Formula	System	Functional	Remark	Result
oxidation of the Ge–Ge bond in the germanium cluster model GeF<sub>3</sub>–GeH<sub>3</sub> by HO<sub>2</sub>⁻ in aqueous solution	3 more waters included explicitly, 1 mol dm⁻³ etchant, oxidation proceeds stepwise	ωB97M-V/SMD//B3LYP-D4	this method missed its lab check	Gibbs free energy of association of the separated reactants into the reactant complex at 25 °C 32.0 kJ mol⁻¹; ΔG of the first intermediate (adduct) vs. separated reactants at 25 °C -45.5 kJ mol⁻¹; ΔG(IM2) relative to isolated reactants (adduct, T = 25 °C) -27.3 kJ mol⁻¹; relative Gibbs energy of transition state 3 (Ge-O cleavage and 2 H transfers, separated reactants = 0, 25 °C) 4.9 kJ mol⁻¹; Int3 adduct free energy vs. free reactants (25 °C) -56.7 kJ mol⁻¹; ΔG(INT4) vs. separated reactants (adduct, 25 °C) 12.2 kJ mol⁻¹
Sn–O bond cleavage by HCl in the tin silicate cluster model Sn(OH)<sub>3</sub>-OSi(OH)<sub>3</sub> in aqueous solution	via initial addition of the incoming ligand to the metal, 1 M etchant as a preformed complex, 3 added explicit waters	LC-ωPBE-D3(BJ)/SMD//B3LYP-D4	this method missed its lab check; includes the metal's uptake of water; the metal may hold too few waters; forms with a further bridge, which can be much lower, were left out	Gibbs free energy of association of the separated reactants into the reactant complex at 25 °C -64.4 kJ mol⁻¹; G(TS1) − G(separated reactants) for Sn–Cl formation at 25 °C -27.6 kJ mol⁻¹; ΔG of the first intermediate (bond unbroken, new non-aqua ligand on the metal) vs. separated reactants at 25 °C -83.4 kJ mol⁻¹; ΔG(separated reactants → TS2) at 25 °C with 2 H transfers in TS2 -49.8 kJ mol⁻¹; Gibbs free energy of the second intermediate (bond intact, new non-water ligand on the metal) relative to the separated reactants at 25 °C -50.2 kJ mol⁻¹; Gibbs energy ΔG of the Sn–O bond-breaking transition state TS3 at 25 °C referenced to infinitely separated reactants -33.3 kJ mol⁻¹
the aqueous cleavage of the Si-Si bond of SiH2(SiH3)-SiH3 (a cluster model of silicon) by F⁻	no further explicit waters, etchant at 1 mol/L	DLPNO-CCSD(T)/CBS//B3LYP-D4 plus ωB97M-V/SMD solvation	this method missed its lab check; with so few waters the separated reactants lie too high, so the etchant seems too reactive	Gibbs free energy of association of the separated reactants into the reactant complex at 25 °C 16.5 kJ mol⁻¹; G(product complex) − G(separated reactants) at 25 °C 19.3 kJ mol⁻¹
aqueous cleavage of the Si-O bond of Si(OSi(OH)3)2F-OSi(OH)3 (a cluster model of SiO2) by acid hydrolysis with H3O⁺	plus 3 explicit H2O, etchant conc. 1 M, proceeding associatively	PBE0-D3(BJ)/SMD//B3LYP-D4	this method missed its lab check; probably too high, as the hydronium must stay beside the bond	Gibbs free energy of association of the separated reactants into the reactant complex at 25 °C 17.5 kJ mol⁻¹; G(TS1) − G(separated reactants) for Si–O formation at 25 °C 79.6 kJ mol⁻¹; ΔG of the first intermediate (adduct) vs. separated reactants at 25 °C 76.6 kJ mol⁻¹; ΔG(IM2) relative to isolated reactants (adduct, T = 25 °C) 91.6 kJ mol⁻¹; G(product complex) − G(separated reactants) at 25 °C 44.7 kJ mol⁻¹
the aqueous cleavage of the Si-Si bond of SiH2(OH)-SiH2CH3 (a cluster model of carbon-doped silicon) by OH⁻	3 further explicit waters, etchant at 1 mol/L, associative path	ωB97M-V/C-PCM//B3LYP-D4	this method missed its lab check	Gibbs free energy of association of the separated reactants into the reactant complex at 25 °C -11.5 kJ mol⁻¹; G(TS1) − G(separated reactants) for Si–O formation at 25 °C 37.2 kJ mol⁻¹; free energy of the adduct intermediate relative to the isolated reactants at 25 °C 12.4 kJ mol⁻¹; ΔG(separated reactants → TS2) at 25 °C (H transfer with Si–Si bond breaking) 36.1 kJ mol⁻¹; G(product complex) − G(separated reactants) at 25 °C -117.7 kJ mol⁻¹
aqueous cleavage of the Si-O bond of Si(OSiH3)2(SiH3)-OSiH3 (a cluster model of silicon's native oxide) by acid hydrolysis with H3O⁺	plus 3 explicit H2O, etchant conc. 1 M, proceeding associatively	ωB97M-V/SMD//B3LYP-D4	this method missed its lab check; probably too high, as the hydronium must stay beside the bond	Gibbs free energy of association of the separated reactants into the reactant complex at 25 °C 47.2 kJ mol⁻¹; free energy of the adduct intermediate relative to the isolated reactants at 25 °C 94.5 kJ mol⁻¹; Gibbs free energy ΔG at 25 °C of the second transition state, in which the Si–O bond breaks and H is transferred, referenced to infinitely separated reactants 96.9 kJ mol⁻¹; G(product complex) − G(separated reactants) at 25 °C 56.7 kJ mol⁻¹
the aqueous cleavage of the Si-N bond of Si(CH3)(NH2)2-NHSiH3 (a cluster model of SiCN) by HF2⁻	3 further explicit waters, etchant at 1 mol/L, associative path	ωB97M-V/SMD//B3LYP-D4	this method missed its lab check	Gibbs free energy of association of the separated reactants into the reactant complex at 25 °C 21.4 kJ mol⁻¹; G(TS1) − G(separated reactants) for Si–F formation at 25 °C 32.7 kJ mol⁻¹; ΔG of the first intermediate (adduct) vs. separated reactants at 25 °C -25.9 kJ mol⁻¹; ΔG(IM2) relative to isolated reactants (adduct, T = 25 °C) 52.7 kJ mol⁻¹; Int3 adduct free energy vs. free reactants (25 °C) 6.9 kJ mol⁻¹; relative Gibbs energy of TS4 (Si-N bond breaking, 25 °C, separated reactants set to zero) 19.0 kJ mol⁻¹
splitting of SiF<sub>3</sub>–CH<sub>3</sub> (a cluster mimicking low-k organosilica) at the Si–C bond by HF<sub>2</sub>⁻ under aqueous conditions	plus 4 explicit H2O, etchant conc. 1 M, proceeding associatively	r²SCAN-D4/SMD//B3LYP-D4	this method missed its lab check	Gibbs free energy of association of the separated reactants into the reactant complex at 25 °C 26.2 kJ mol⁻¹; G(TS1) − G(separated reactants) for Si–F formation at 25 °C 35.3 kJ mol⁻¹; ΔG of the first intermediate (adduct) vs. separated reactants at 25 °C -1.0 kJ mol⁻¹; Gibbs energy change from the separated reactants to transition state 2 (formation of the Si–F bond accompanied by hydrogen transfer) at 25 °C 23.4 kJ mol⁻¹; ΔG(IM2) relative to isolated reactants (adduct, T = 25 °C) 18.7 kJ mol⁻¹; Gibbs energy of the third transition state relative to the separated reactants (Si-C breaks and 3 H transfers, 25 °C) 93.3 kJ/mol
combined attack of HF(aq) and H<sub>3</sub>O⁺(aq) that cleaves the Si–N bond in silicon nitride modeled as the cluster Si(NH<sub>2</sub>)<sub>2</sub>(OH)-N(SiH<sub>3</sub>)<sub>2</sub>	associative reaction path, 1 M etchant as a preformed complex, 3 added explicit waters	PBE0-D3(BJ)/SMD//B3LYP-D4	this method missed its lab check	Gibbs free energy of association of the separated reactants into the reactant complex at 25 °C -21.7 kJ mol⁻¹; Gibbs free energy of the first transition state (Si-F bond formation and H transfer) relative to the separated reactants at 25 °C -8.3 kJ mol⁻¹; ΔG of the first intermediate (adduct) vs. separated reactants at 25 °C -44.4 kJ mol⁻¹; ΔG(separated reactants → TS2) at 25 °C with 2 H transfers in TS2 -46.3 kJ mol⁻¹; ΔG(IM2) relative to isolated reactants (adduct, T = 25 °C) -93.2 kJ mol⁻¹; G<sub>rel</sub> of the 3rd TS (Si-O bond-forming step, T = 25 °C, zero at separated reactants) -65.4 kJ mol⁻¹
HF-mediated Ga–P bond scission in the GaP model cluster Ga(OH)<sub>2</sub>(H<sub>2</sub>O)-PH<sub>2</sub> in water	plus 4 explicit H2O, etchant conc. 1 M, route beginning with attachment of the incoming group to the metal	ωB97M-V/C-PCM//B3LYP-D4	this method missed its lab check; includes the metal's uptake of water; the metal may hold too few waters	Gibbs free energy of association of the separated reactants into the reactant complex at 25 °C -15.4 kJ mol⁻¹; ΔG(TS1) vs. separated reactants (H transfer, 25 °C) 40.9 kJ mol⁻¹; Gibbs energy of the first intermediate relative to the separated reactants (with the bond whole and no new group other than water on the metal, 25 °C) 21.1 kJ/mol; Gibbs free energy of TS2 (Ga–F bond formation) relative to the separated reactants at 25 °C 35.0 kJ mol⁻¹; Gibbs free energy of the second intermediate (bond intact, new non-water ligand on the metal) relative to the separated reactants at 25 °C -28.9 kJ mol⁻¹; G(product complex) − G(separated reactants) at 25 °C -39.3 kJ mol⁻¹
the aqueous cleavage of the Si-Ge bond of Si(GeH3)(OH)2-GeH3 (a cluster model of SiGe) by HF2⁻	no further explicit waters, etchant at 1 mol/L, associative path	ωB97M-V/SMD//B3LYP-D4	this method missed its lab check; with so few waters the separated reactants lie too high, so the etchant seems too reactive	Gibbs free energy of association of the separated reactants into the reactant complex at 25 °C -3.3 kJ mol⁻¹; G(TS1) − G(separated reactants) for Si–F formation at 25 °C 32.0 kJ mol⁻¹; ΔG of the first intermediate (adduct) vs. separated reactants at 25 °C 11.4 kJ mol⁻¹; Gibbs free energy of TS2 (Si–Ge bond cleavage) relative to the separated reactants at 25 °C 15.3 kJ mol⁻¹; relative Gibbs energy ΔG of INT2 (bond cleaved, incoming group bound to the central atom, 25 °C, separated reactants as zero) 5.3 kJ mol⁻¹; relative free energy of TS3 (2 H transfers, 25 °C, isolated reactants = 0) 5.3 kJ mol⁻¹
wet-etch step in which aqueous HF cleaves the Si-H bond of SiGe (modeled as the cluster Si(GeH<sub>3</sub>)(SiH<sub>3</sub>)<sub>2</sub>-H)	plus 3 explicit H2O, etchant conc. 1 M, proceeding associatively	PBE0-D3(BJ)/SMD//B3LYP-D4	this method missed its lab check	Gibbs free energy of association of the separated reactants into the reactant complex at 25 °C 29.8 kJ mol⁻¹; free energy of the adduct intermediate relative to the isolated reactants at 25 °C 82.3 kJ mol⁻¹; G(TS2) − G(separated reactants) for the Si–H bond-breaking and H-transfer step at 25 °C 84.1 kJ mol⁻¹; G(product complex) − G(separated reactants) at 25 °C -3.3 kJ mol⁻¹
the aqueous cleavage of the Si-Si bond of SiH-Si across the dimer of a nine-atom cage cut from Si(100) and capped with H (a cluster model of silicon) by water	3 further explicit waters, in pure water, direct path with no adduct	LC-ωPBE-D3(BJ)/SMD//B3LYP-D4	this method missed its lab check	Gibbs free energy of association of the separated reactants into the reactant complex at 25 °C 20.0 kJ mol⁻¹; G<sub>rel</sub> of TS1 (Si-O formation, Si-Si scission, H transfer, T = 25 °C, isolated reactants as zero) 105.9 kJ mol⁻¹; G(intermediate) − G(separated reactants) at 25 °C (bond broken, new group on the center) 104.0 kJ mol⁻¹; ΔG(separated reactants → TS2) at 25 °C with 2 H transfers in TS2 101.1 kJ mol⁻¹; G(product complex) − G(separated reactants) at 25 °C -24.9 kJ mol⁻¹
Si–N bond cleavage by aqueous H<sub>2</sub>F<sub>3</sub>⁻ in the silicon nitride cluster model Si(OH)<sub>3</sub>-NHSiH<sub>3</sub>	plus 3 explicit H2O, etchant conc. 1 M, proceeding associatively	r²SCAN-D4/SMD//B3LYP-D4	this method missed its lab check	Gibbs free energy of association of the separated reactants into the reactant complex at 25 °C -2.5 kJ mol⁻¹; G(TS1) − G(separated reactants) for Si–F formation at 25 °C 41.3 kJ mol⁻¹; free energy of the adduct intermediate relative to the isolated reactants at 25 °C -14.7 kJ mol⁻¹; Gibbs free energy of TS2 (Si–N bond cleavage) relative to the separated reactants at 25 °C -12.9 kJ mol⁻¹; G(product complex) − G(separated reactants) at 25 °C -57.8 kJ mol⁻¹
the aqueous cleavage of the Si-Si bond of Si(OH)3-SiH3 (a cluster model of silicon) by F⁻	1 further explicit water, etchant at 1 mol/L, associative path	ωB97M-V/C-PCM//B3LYP-D4	this method missed its lab check; with so few waters the separated reactants lie too high, so the etchant seems too reactive	Gibbs free energy of association of the separated reactants into the reactant complex at 25 °C -18.4 kJ mol⁻¹; G(TS1) − G(separated reactants) for Si–F formation at 25 °C 1.3 kJ mol⁻¹; free energy of the adduct intermediate relative to the isolated reactants at 25 °C -13.9 kJ mol⁻¹; ΔG(separated reactants → TS2) at 25 °C (H transfer with Si–Si bond breaking) -10.3 kJ mol⁻¹; G(product complex) − G(separated reactants) at 25 °C -115.8 kJ mol⁻¹
aqueous cleavage of the In-O bond of In(OH)2(H2O)-OSi(OH)3 (a cluster model of a silicate of In) by acid hydrolysis with H3O⁺	explicit solvation by 3 extra waters, 1 molar etchant, hydrolytic mechanism	ωB97M-V/C-PCM//B3LYP-D4	this method missed its lab check; includes the metal's uptake of water; the metal may hold too few waters; forms with a further bridge, which can be much lower, were left out	Gibbs free energy of association of the separated reactants into the reactant complex at 25 °C -71.8 kJ mol⁻¹; ΔG‡ (In–O cleavage, 25 °C, vs. separated reactants) -25.8 kJ mol⁻¹; G(product complex) − G(separated reactants) at 25 °C -22.0 kJ mol⁻¹
aqueous cleavage of the Sb-O bond of Sb(OH)2-OSb(OH)2 (a cluster model of the native oxide of a III-V compound of Sb) by water	associative route in pure H₂O, 3 explicit waters in addition to the reactants	r²SCAN-D4/SMD//B3LYP-D4	this method missed its lab check	Gibbs free energy of association of the separated reactants into the reactant complex at 25 °C 7.7 kJ mol⁻¹; G(TS1) − G(separated reactants) for Sb–O formation at 25 °C 15.7 kJ mol⁻¹; ΔG of the first intermediate (adduct) vs. separated reactants at 25 °C 9.4 kJ mol⁻¹; ΔG(IM2) relative to isolated reactants (adduct, T = 25 °C) 51.2 kJ mol⁻¹; relative free energy of TS3 (2 H transfers, 25 °C, isolated reactants = 0) 51.0 kJ mol⁻¹; Int3 adduct free energy vs. free reactants (25 °C) 14.3 kJ mol⁻¹
Si-Si scission by H<sub>3</sub>PO<sub>4</sub>(aq) (Si model cluster: Si(SiH<sub>3</sub>)(OH)<sub>2</sub>-SiH<sub>3</sub>)	adduct-free direct pathway, 1 M etchant, 3 added explicit waters	r²SCAN-D4/SMD//B3LYP-D4	this method missed its lab check	Gibbs free energy of association of the separated reactants into the reactant complex at 25 °C 7.7 kJ mol⁻¹; activation free energy with respect to the isolated reactants at 25 °C (Si–Si scission with Si–O formation and 3 H transfers) 86.2 kJ mol⁻¹; G(product complex) − G(separated reactants) at 25 °C -93.4 kJ mol⁻¹
F⁻-induced Si–O bond scission in Si(CH<sub>3</sub>)<sub>2</sub>(OH)–OSi(OH)<sub>3</sub> (low-k SiCOH cluster model) in aqueous solution	adduct-free direct pathway, 1 M etchant, 3 added explicit waters	PBE0-D3(BJ)/SMD//B3LYP-D4	this method missed its lab check	Gibbs free energy of association of the separated reactants into the reactant complex at 25 °C -2.8 kJ mol⁻¹; Gibbs free energy of the transition state (Si–F formation, Si–O cleavage) relative to the separated reactants at 25 °C 110.4 kJ mol⁻¹; G(product complex) − G(separated reactants) at 25 °C 25.1 kJ mol⁻¹
the aqueous cleavage of the Ge-Cl bond of Ge(OH)3-Cl by H3PO4	3 further explicit waters, etchant at 1 mol/L, associative path	ωB97M-V/SMD//B3LYP-D4	this method missed its lab check	Gibbs free energy of association of the separated reactants into the reactant complex at 25 °C 16.7 kJ mol⁻¹; G(TS1) − G(separated reactants) for Ge–O formation at 25 °C 24.5 kJ mol⁻¹; ΔG of the first intermediate (adduct) vs. separated reactants at 25 °C 11.5 kJ mol⁻¹; Gibbs free energy of the second transition state (H transfer) relative to the separated reactants at 25 °C 26.9 kJ mol⁻¹; ΔG(IM2) relative to isolated reactants (adduct, T = 25 °C) 15.6 kJ mol⁻¹; ΔG(TS3, Ge–Cl cleavage + H transfer) vs. separated reactants at 25 °C 25.0 kJ mol⁻¹
breaking of the Sn-O bond in a cluster model of SnO<sub>2</sub>, Sn(OH)<sub>3</sub>-OSn(OH)<sub>3</sub>, on reaction with F⁻ in the aqueous phase	1 further explicit water, etchant at 1 mol/L, a path on which the metal first binds the new group	r²SCAN-D4/SMD//B3LYP-D4	this method missed its lab check; includes the metal's uptake of water; the metal may hold too few waters; with so few waters the separated reactants lie too high, so the etchant seems too reactive; forms with a further bridge, which can be much lower, were left out	Gibbs free energy of association of the separated reactants into the reactant complex at 25 °C -62.9 kJ mol⁻¹; ΔG of the first intermediate (bond unbroken, new non-aqua ligand on the metal) vs. separated reactants at 25 °C -106.8 kJ mol⁻¹; Gibbs free energy of the second transition state (H transfer) relative to the separated reactants at 25 °C -63.6 kJ mol⁻¹; Gibbs free energy of the second intermediate (bond intact, new non-water ligand on the metal) relative to the separated reactants at 25 °C -122.3 kJ mol⁻¹; Gibbs energy ΔG of the Sn–O bond-breaking transition state TS3 at 25 °C referenced to infinitely separated reactants -57.1 kJ mol⁻¹; G(product complex) − G(separated reactants) at 25 °C -61.1 kJ mol⁻¹
HF-induced Ge-Ge bond breaking in Ge(GeH<sub>3</sub>)<sub>3</sub>-GeH<sub>3</sub> (a germanium cluster model) in water	adduct-free direct pathway, 1 M etchant, 3 added explicit waters	PBE0-D3(BJ)/SMD//B3LYP-D4	this method missed its lab check	Gibbs free energy of association of the separated reactants into the reactant complex at 25 °C 25.8 kJ mol⁻¹; activation free energy with respect to the isolated reactants at 25 °C (Ge–Ge scission with Ge–F formation and 4 H transfers) 182.4 kJ mol⁻¹; G(product complex) − G(separated reactants) at 25 °C 62.5 kJ mol⁻¹
breaking of the germanium–germanium bond in GeH(GeH<sub>3</sub>)(SiH<sub>3</sub>)-GeH<sub>3</sub> (a molecular model of SiGe) by reaction with liquid water	direct mechanism in pure water, no adduct, 3 extra explicit H2O	ωB97M-V/SMD//B3LYP-D4	this method missed its lab check	Gibbs free energy of association of the separated reactants into the reactant complex at 25 °C 19.1 kJ mol⁻¹; Gibbs energy of the first transition state relative to the separated reactants (2 Ge-O bonds form and Ge-Ge breaks, 25 °C) 174.7 kJ/mol; G(intermediate) − G(separated reactants) at 25 °C (bond broken, new group on the center) 166.6 kJ mol⁻¹; G(product complex) − G(separated reactants) at 25 °C 44.2 kJ mol⁻¹
aqueous oxidation of the Si-Si bond of SiH(OSiH3)(SiH3)-SiH3 (a cluster model of silicon's native oxide) by HO2⁻	3 more waters included explicitly, 1 mol dm⁻³ etchant, oxidation proceeds stepwise	PBE0-D3(BJ)/SMD//B3LYP-D4	this method missed its lab check	Gibbs free energy of association of the separated reactants into the reactant complex at 25 °C 23.6 kJ mol⁻¹; G(TS1) − G(separated reactants) for Si–O formation at 25 °C 34.0 kJ mol⁻¹; free energy of the adduct intermediate relative to the isolated reactants at 25 °C 2.7 kJ mol⁻¹; second transition-state free energy at 25 °C for silicon–oxygen bond formation with hydrogen transfer and cleavage of the Si–Si and O–O bonds, referenced to infinitely separated reactants 9.5 kJ mol⁻¹; G(product complex) − G(separated reactants) at 25 °C -509.6 kJ mol⁻¹